DFT results

According to rVV10, PtTeS (P3m1, #156) has a mean density of states in a window of roughly ±0.4 eV centred on E_F of 0.315 states/eV per atom and a highest phonon frequency at q = 0 for the cell used in the calculation of 252.3 1/cm.

At the r2SCAN level, YScAlN3 (P3m1, #156) (uniaxial [1-100] strain of +0.8%) shows a ⟨ε_⊥⟩ of -0.212 %.

At the r2SCAN level, In2AlBSb4 (Amm2, #38) (remark: without LO-TO splitting) shows an ω_max(Γ) of 466 1/cm.

At the r2SCAN level, Ag3TiF7 (R3m) shows a calculated band gap E_g of 1.97 eV.

At the mTASK level, CdInAlTe4 (I-4, #82) (remark: doubtful) shows an electron effective mass of 0.25 m0.

At the PBEsol level, Lu5ScWO12 (P1, #1) (remark: without LO-TO splitting) shows an ω_max(Γ) of 799 1/cm.

According to r2SCAN, LuCoPO (P4/nmm, #129) (-1.5% biaxial strain parallel to (001)) (remark: without LO-TO splitting) has an ω_max(Γ) of 595 1/cm.

According to HSE06, MgZn4Te5 (I-4m2) has an elastic-constant Debye temperature T_D of 217.8 K.

According to SCAN, HfTi2Fe6Sn3 (Immm, #71) (remark: doubtful: it includes the strain energy of another functional's geometry) has a mixing enthalpy with respect to Fm-3m TiFe2Sn and Fm-3m HfFe2Sn of 6.280 meV per atom.

At the SevenNet-l3i5 (machine-learned potential) level, Sr3Y4O9 (R3) shows a volume per atom of 16.5 Å³ per atom.

At the r2SCAN level, Sr2TiRuO6 (I4/m) (at 20 GPa) shows a magnetic moment per atom of 0.20 μB per atom.

At the PET-OMat-S+D3(BJ) (machine-learned potential) level, GaAl2N3 (Immm) (at 6 GPa) shows a lattice thermal conductivity at 300 K, averaged over x, y and z of 32.08 W/(m K) and an average κ_L at 300 K (isotopically pure) of 32.38 W/(m K).